{"formula": "orthorhombic ordered In₀.₅Al₀.₅P", "sg": "Pmn2₁", "xc": "SCAN", "hole eff. mass (directional harmonic avg.) [mₑ]": 0.339}
{"formula": "TiO2", "sg": "P42/mnm", "case": "on the lattice of SnO2", "lab value": "unstrained TiO2 (anatase, I41/amd): hole mass = 0.8 m_e (298 K)", "xc": "PBEsol", "hole eff. mass (directional harmonic avg.) [mₑ]": 2.149}
{"formula": "Ba2TiPbO6", "sg": "Amm2", "case": "+3% biaxial strain in the (001) plane, other dimensions held", "xc": "TPSS", "hole eff. mass (directional harmonic avg.) [mₑ]": 1.307}
{"formula": "Y3GaO6", "sg": "Cmc21", "case": "+1% uniaxial strain along [001], other dimensions held", "xc": "PBEsol", "remark": "doubtful", "hole eff. mass (directional harmonic avg.) [mₑ]": 1.985}
{"formula": "tetragonal AgGaTe₂ (silver gallium telluride)", "sg": "I4̄2d", "xc": "PBEsol", "remark": "doubtful: the gap is so narrow that the bands may be inverted", "hole eff. mass (directional harmonic avg.) [mₑ]": 0.072}
{"formula": "cubic CsRbMnH₆", "sg": "F4̄3m", "xc": "PBEsol", "remark": "doubtful", "hole eff. mass (directional harmonic avg.) [mₑ]": 1.727}
{"formula": "GaAlSb2", "sg": "Cm", "case": "+1.6% uniaxial strain along [001], other dimensions held", "xc": "PBE", "hole eff. mass (directional harmonic avg.) [mₑ]": 0.121}
{"formula": "cubic BaTeO₄ (barium tellurate)", "sg": "F4̄3m", "xc": "PBEsol", "remark": "doubtful", "hole eff. mass (directional harmonic avg.) [mₑ]": 2.165}
{"formula": "PbGeSTe", "sg": "R3m", "xc": "r²SCAN", "remark": "doubtful", "hole eff. mass (directional harmonic avg.) [mₑ]": 0.379}
{"formula": "tetragonal ordered Hf₀.₇₅Zr₀.₂₅O₂", "sg": "P4̄2m", "case": "-2.25% (001) biaxial strain", "xc": "PBE", "remark": "doubtful", "hole eff. mass (directional harmonic avg.) [mₑ]": 1.312}
{"formula": "TiSiC2", "sg": "P3m1", "case": "+3% biaxial strain in the (0001) plane", "xc": "PBEsol", "hole eff. mass (directional harmonic avg.) [mₑ]": 4.914, "energy relative to the unstrained structure [meV per atom]": 23.03, "average of the two in-plane principal stresses (tension taken as positive) [GPa]": 10.28}
{"formula": "rhombohedral Pb₃MgSe₄", "sg": "R3̄m", "xc": "PBE", "hole eff. mass (directional harmonic avg.) [mₑ]": 0.162, "VRH shear modulus G [GPa]": 25.54, "E_Hill [GPa]": 65.44, "C11 [GPa]": 77.75, "C12 [GPa]": 33.16}
{"formula": "Ba2PbZr3O9", "sg": "P4/mmm", "xc": "PBEsol", "remark": "doubtful", "hole eff. mass (directional harmonic avg.) [mₑ]": 1.626}
{"formula": "GeSi3", "sg": "Pmm2", "xc": "PBEsol", "hole eff. mass (directional harmonic avg.) [mₑ]": 0.183}
{"formula": "monoclinic ordered Ba₀.₅Sr₀.₅TiO₃", "sg": "Pm", "case": "+2.4% equibiaxial strain in (001), other strain components zero", "xc": "PBE", "remark": "doubtful", "hole eff. mass (directional harmonic avg.) [mₑ]": 1.317}
{"formula": "hexagonal YPbPI₂", "sg": "P6̄m2", "xc": "LDA", "hole eff. mass (directional harmonic avg.) [mₑ]": 0.738}